Simulation summary

r2SCAN+rVV10 run on hydroxylated monoclinic ZrO2(-111), with 4.5 bridging OH per nm², Cl atom (bonded to 2 F, and to O of the surface) of intact adsorbed ClF3, coverage 0.75 per nm² (remark: at best metastable, as a reacted form is lower) finished: minimum Cl–F bond length = 1.75 Å, longest Cl-F bond distance = 1.76 Å, length of the Cl-O bond to the substrate = 1.91 Å, vertical distance above the highest heavy atom of the adsorbate-free surface = 1.0 Å